{"formula": "SrCd2Sn2", "sg": "I4/mmm", "xc": "MS-B86bl", "N(E) within ~0.2 eV of E_F [states/eV per atom]": 0.421}
{"formula": "Ru2Al3", "sg": "I4/mmm", "xc": "GGA-PBEsol", "N(E) within ~0.2 eV of E_F [states/eV per atom]": 0.276, "Drude ħω_p (rms average over x, y and z) [eV]": 4.329, "ab-plane unscreened plasma frequency [eV]": 4.851, "unscreened plasma frequency along c [eV]": 3.026, "bulk resistivity × MFP, directional mean [10⁻¹⁶ Ω m²]": 16.69, "ρλ perpendicular to the c-axis [10⁻¹⁶ Ω m²]": 13.64}
{"formula": "SbAl3BAs5", "sg": "R3m", "xc": "SCAN", "N(E) within ~0.2 eV of E_F [states/eV per atom]": 0.319}
{"formula": "TiCu2Al", "sg": "Fm-3m", "xc": "r²SCAN-L", "N(E) within ~0.2 eV of E_F [states/eV per atom]": 0.425, "average v_F [10⁵ m/s]": 4.951}
{"formula": "In2GaBBi2Sb2", "sg": "Pmm2", "xc": "LAK", "N(E) within ~0.2 eV of E_F [states/eV per atom]": 0.076}
{"formula": "A15 V3Sn", "sg": "Pm-3n", "case": "(001) in-plane biaxial strain of +0.5%", "xc": "GGA-PBEsol", "N(E) within ~0.2 eV of E_F [states/eV per atom]": 1.556, "E(ε) − E(0) [meV per atom]": 0.043, "⟨σ_∥⟩ (tension positive) [GPa]": 0.560}
{"formula": "TiCu2Sn", "sg": "I4/mmm", "case": "lattice parameters set to TiPd2Sn values", "xc": "WC", "N(E) within ~0.2 eV of E_F [states/eV per atom]": 0.827, "average v_F [10⁵ m/s]": 3.178}
{"formula": "SrMgZnGa2", "sg": "I-4m2", "case": "(110) in-plane biaxial strain of -0.75%", "xc": "HISS", "N(E) within ~0.2 eV of E_F [states/eV per atom]": 0.359, "E(ε) − E(0) [meV per atom]": 0.727, "⟨σ_∥⟩ (tension positive) [GPa]": -0.780}
{"formula": "HgGe2Sn2Te5", "sg": "Imm2", "xc": "HSE", "N(E) within ~0.2 eV of E_F [states/eV per atom]": 0.222}
{"formula": "Nb2Ge3", "sg": "I4/mmm", "xc": "DFT-LDA", "N(E) within ~0.2 eV of E_F [states/eV per atom]": 0.515}
{"formula": "NbTa2Mo", "sg": "F-43m", "case": "lattice parameters set to NbW2Mo values", "xc": "r²SCAN", "N(E) within ~0.2 eV of E_F [states/eV per atom]": 0.965, "Drude ħω_p (rms average over x, y and z) [eV]": 8.956, "bulk resistivity × MFP, directional mean [10⁻¹⁶ Ω m²]": 4.778}
{"formula": "CuInSn", "sg": "P4/nmm", "xc": "r²SCAN+D3(BJ)-ATM", "N(E) within ~0.2 eV of E_F [states/eV per atom]": 0.380}
{"formula": "InCu", "sg": "P63/mmc", "case": "P = 10 GPa", "xc": "DFT-LDA", "N(E) within ~0.2 eV of E_F [states/eV per atom]": 0.420, "average v_F [10⁵ m/s]": 10.53}
{"formula": "CoCuIn3", "sg": "P3m1", "case": "+2% biaxial strain in the (11-20) plane", "xc": "r²SCAN", "N(E) within ~0.2 eV of E_F [states/eV per atom]": 0.360, "Drude ħω_p (rms average over x, y and z) [eV]": 4.204, "bulk resistivity × MFP, directional mean [10⁻¹⁶ Ω m²]": 17.59, "E(ε) − E(0) [meV per atom]": 7.623, "⟨σ_∥⟩ (tension positive) [GPa]": 3.244}
{"formula": "NbMo2RuN4", "sg": "P3m1", "xc": "HSE", "N(E) within ~0.2 eV of E_F [states/eV per atom]": 0.399}
{"formula": "ZrTiCo2Cu2In2", "sg": "P-4m2", "case": "(110) in-plane biaxial strain of +1.6%", "xc": "r²SCAN", "N(E) within ~0.2 eV of E_F [states/eV per atom]": 0.889, "E(ε) − E(0) [meV per atom]": 4.197, "⟨σ_∥⟩ (tension positive) [GPa]": 2.770}